DFT results

We ran ωB97M-V//ωB97X-D3(BJ) on the gas-phase dissociation Sn(OMe)4⁻ → Sn(OMe)3⁻ + OCH3 (remark: not checked against measurements) and found that its dissociation energy (T = 0 K) is 1.08 eV.

When a C atom (in CH3Ga; bonded to 3 H and Ga) of reacted GaMe3 (split into CH3Ga (on Co) and 2 × CH3 (on Co)) on clean (0001) surface of cobalt (1.19 nm⁻² coverage) is calculated with r2SCAN on r2SCAN+rVV10 geometries (remark: other products may be lower), the Bader charge on C in the ground state is -0.47 e.

When the gas-phase dissociative electron attachment e⁻ + MoMeCl3 → MoMeCl2⁻ + Cl is calculated with PBE0-D3(BJ)//ωB97X-D3(BJ) (remark: not checked against measurements), the thermodynamic threshold energy at 0 K is 1.72 eV.

When S substituting for Sc at the metastable form of the coincidence interface of Al3Sc(111) with N-terminated wurtzite AlN(000-1) (area per solute 1.16 nm², supercell with 4:13 surface cells, rotation angle 13.9°, in-plane strains in AlN of 3.2% and 3.2%) is calculated with r2SCAN (remark: not checked against measurements; an idealized interface, with no sites tried inside the AlN; the clean interface may be only metastable; the conductor would break within itself first; the fracture surfaces are metastable), the fracture-surface segregation energy of a substitutional solute relative to bulk Al3Sc, solute on the Al3Sc side (negative if bound) is -4.40 eV.

When the reaction CH2NH2* → CH2* + NH2* on Si-terminated ZrSi2(021) (axes c < a < b) is calculated with harmonic transition-state theory on RPBE//rev-vdW-DF2, the log10 of the rate constant of the forward reaction in s⁻¹ at 200 °C is -3.7, the log10 of the rate constant of the forward reaction in s⁻¹ at 300 °C is -0.7, the log10 of the rate constant of the forward reaction in s⁻¹ at 400 °C is 1.4 and the lg(k_rev/s⁻¹) at 300 °C, site-normalised, unit coverages is -8.7.

When the reaction Zr(acac)* + 3 F* → Zr vacancy + ZrF3(acac)(g) at a top Zr atom (originally bonded to 6 F) on (-111) crystal plane of beta-phase ZrF4, as a surface (simulation cell with a 1.80 nm² cross-section parallel to the surface) is calculated with HSE06-D3(BJ)//r2SCAN+rVV10 (remark: not checked against measurements), the desorption energy of the etching product is 2.61 eV.

When RhCl(PF3)2 on Rh(111) with 2.5 preadsorbed Cl atoms per nm² (1.57 nm² of surface per periodic cell) is calculated with rev-vdW-DF2 (remark: it may split as it lands), the q_ads (Bader) is -0.31 e, the adsorbate-induced work function change is 0.24 eV and the highest unscaled harmonic adsorbate frequency ω_max is 846 cm-1.

We ran CCSD(T)//ωB97X-D3(BJ) on the electron-induced dipolar dissociation of gaseous WF3(OH) into WF3⁺ and OH⁻ (remark: not checked against measurements; a ground state's spin is unsure) and found that its thermodynamic threshold energy at 0 K is 11.33 eV.

We ran HSE06 on r2SCAN+rVV10 geometries on the layered hexagonal polymorph of GaN (kept unbuckled) containing 4.17% zinc in its cation sublattice and 4.17% oxygen in its anion sublattice (stress-free, Ga46Zn2N46O2 SQS supercell, one configuration) (remark: not checked against measurements) and found that its energy relative to the wurtzite-type (B4) structure is 462.9 meV per formula unit.

When *SiH2Br → *SiHBr + *H over Mo(321) is calculated with rev-vdW-DF2 (remark: the saddle has no imaginary mode on a rigid slab), the d(Si–H) at the transition state for the bond being cleaved is 1.66 angstrom, the net adsorbate charge at the transition state from Bader analysis is -0.67 e and the ZPE correction to the forward barrier is -0.01 eV.

We ran ωB97X-D3(BJ) on gaseous W(C2H5)Cl5 and found that its dipole moment is 2.59 D.

When SiMe2(NMe2)2 adsorbed on bare rutile TiO2(110) (molecular adsorption, coverage 0.87 nm⁻²) is calculated with RPBE-D3//r2SCAN+rVV10 (remark: not checked against measurements; depends on the slab's thickness), the electronic adsorption energy ΔE_ads, exothermic negative is -1.31 eV.

We ran r2SCAN+rVV10 on rescaled PBEsol geometries on the Mn impurity on the (100) surface of Cu in #225 (surface: vicinal (9 -1 1), unreconstructed, step direction: [011], terrace width: 11.4 Å, line density: 1 Mn per 7.6 Å of step, site: terrace center, top layer, substituting Cu) and found that its magnetic moment on the Mn atom is 4.2 μ_B.

We ran HSE06 on Cl on C's site next to a vacancy of Si in 4H-SiC in P63mc (4H polytype, charge +1, spin 1, on the hexagonal site of Si and the quasi-cubic site of C, about Cs symmetry, nucleus: C with 3 Si at 1.83 to 1.84 Å, with the most spin, mean of 2 alike) and found that its carbon-13 contact hyperfine coupling is 58.9 MHz, its axial component b of the carbon-13 hyperfine tensor (A∥ = a + 2b) is 24.8 MHz, its Voronoi spin population of the atom is 0.568 electrons, its s-orbital spin population in the atom's PAW sphere is 0.025 electrons and its p contribution to the site's PAW-sphere spin magnetisation is 0.284 electrons.

We ran DLPNO-CCSD(T)/CBS//B3LYP-D4 plus ωB97M-V/SMD solvation on the reaction H2O + Si(OH)3(OB(OH)2) → B(OH)3 + Si(OH)4 in aqueous solution (undissociated species, c = 1 mol/L, pure H2O as implicit solvent only) (remark: checked against only a few measurements) and found that its free-energy change ΔG from reactants to products at 25 °C is -9.6 kJ/mol.

When the elementary step SiCl2F* + * → SiCl2* + F* on TaSi2(10-12) with Si termination is calculated with rev-vdW-DF2 (remark: this method missed its lab check; the saddle has no imaginary mode on a rigid slab; the top lies below the separated reactants or products), the forward barrier Ea,fwd, referenced to the adsorbed reactant is 0.25 eV.

When Sc-doped wurtzite AlN with Sc on 33.3% of cation sites ((0001) film, +3% biaxial strain, one Al32Sc16N48 SQS, lowest-barrier unconstrained switching path found, 48 f.u.) is calculated with r2SCAN (remark: not checked against measurements), the energy barrier for polarization reversal is 41.0 meV per formula unit.

When F on O's site next to F on O's site in α-quartz SiO2 in P3221 (charge 0) is calculated with r2SCAN, the O Bader charge (one atom, 3.8 Å from the defect center) is -1.61 e, the average net Bader charge of 2 oxygen atoms at a distance of 3.9 Å from the defect centre is -1.62 e, the O Bader charge (one atom, 4.0 Å from the defect center) is -1.61 e, the O Bader charge (one atom, 4.2 Å from the defect center) is -1.61 e, the O Bader charge (one atom, 4.3 Å from the defect center) is -1.62 e and the Si Bader charge (one atom, 4.4 Å from the defect center) is 3.23 e.

We ran RPBE//rev-vdW-DF2 on Pt(CH3)2(CO)2* → Pt(CH3)(CO)2* + CH3* on Si-terminated PtSi(011) (b < a < c) (remark: this method puts whole depositions too far uphill) and found that its reaction energy with each species adsorbed separately is -1.56 eV.

When Au on free-standing graphene with a quadruple vacancy formed by removing one C and its three nearest neighbours is calculated with r2SCAN+rVV10 (remark: not checked against measurements; the atom falls into the opening, which then holds it; a hop in from further out wasn't calculated; leaving the opening costs more), the activation energy for penetration of the sheet from the site where it lands is 0.00 eV.

We ran r2SCAN on Ca substituting for Zn at an IDB*-type inversion domain boundary on (10-10) in ZnO in #186 (defect charge of 0) and found that its Bader charge on Ca at the site closest to the fault plane is 1.54 e, its distance between calcium and its closest atom, for Ca on the site nearest the fault plane is 2.175 angstrom, its Bader charge of Ca far from the fault is 1.54 e, its nearest-neighbor distance of Ca far from the fault is 2.18 angstrom and its defect relaxation volume away from the fault, in the bulk-like region is 8.8 Å^3.

When a surface Ir atom (bonded to 9 Ir, and to F of the adsorbate; 1.2 Å below the adsorbate-free surface's top heavy atom) beside reacted CF2 (split into CF (on Ir and O) and F (on Ir)) on Ir(111), with a quarter layer of O in fcc hollows (2×2) (coverage 0.98 per nm²) is calculated with RPBE ΔSCF on r2SCAN+rVV10 geometries (remark: its lab check passed, but had no case like this; other products may be lower), the binding energy of the Ir 4f7/2 photoemission line (zero at the Fermi level, calibrated using one measured line) is 60.80 eV and the Ir 4f7/2 chemical shift referenced to the substrate's own Ir 4f7/2 line is -0.01 eV.

When a Cl atom (bonded to Al, and to Zn of the surface) of intact adsorbed AlMe2Cl on clean a-InGaZnO4 slab (0.86 nm⁻² coverage) is calculated with r2SCAN ΔSCF on r2SCAN+rVV10 geometries (remark: its lab check passed, but had no case like this; one small patch, and a learned potential made the glass; at best metastable, as a reacted form is lower), the Cl 2p3/2 BE (vs. E_vac of the adsorbate-free surface, one-point calibration to experiment) is 205.20 eV.

We ran r2SCAN+rVV10 on a single tungsten atom supported on bare m-HfO2(-111) (before reaction with the surface) (remark: this method missed its lab check; rests on an intact structure that is metastable against reacting with the surface) and found that its Eb = E_slab + E_atom − E_slab+atom is 2.27 eV.